When a neutral S atom on Si's site in clean Si(111) 2×2 surface with Si adatoms (1.54 nm² slab cell) is calculated with HSE06-D3(BJ)//r2SCAN+rVV10 (remark: r2SCAN+rVV10 missed its lab check; includes a rearrangement of the surface; its electronic state is in doubt), the segregation energy L6 → L1 (under adatom), negative = favourable is -1.72 eV, the segregation energy from layer 6 to a threefold site in the outermost layer, negative if favored is -2.15 eV, the E_seg (layer 6 → layer 2), negative if favorable is -1.14 eV and the energy change on moving the atom from the sixth layer to the third layer is -0.80 eV.